DFT results

Q: What does r2SCAN+rVV10 give for the reaction Si-H* + SiH(NMe2)3 → Si-SiH(NMe2)2* + HNMe2 (ligand exchange on a hydrogen-ended surface) on Si(111), with one H on each top Si atom (1.15 nm² cell) (remark: its k-points omit Γ, so the gap may be too wide)?
A: The vacuum-referenced highest occupied level of the unreacted slab is -5.05 eV, the E<sub>LUMO</sub> − E<sub>vac</sub> of the slab before reaction is -3.62 eV, the post-reaction HOMO level of the slab relative to E<sub>vac</sub> (any gaseous by-product removed) is -4.52 eV and the E<sub>LUMO</sub> of the reacted slab vs. vacuum (any gas-phase product removed) is -3.09 eV.

Task: estimate the RPBE on r2SCAN geometries result for one impact of a neutral 25 eV Kr atom on Si0.5Ge0.5(100)-(2×1), with one Cl on each dimer atom (incident along the normal, aimed at a point 0.1 Å from the highest Si atom, on a line that passes 0.64 Å from Cl 1.9 Å above the top and 0.10 Å from Si at the top, slab at 0 K) (remark: not checked against measurements; one trajectory, not a mean).
Answer: net impact-induced energy change after slab relaxation, counting departed species at rest and taking the unimpacted slab plus free projectile as zero 5.01 eV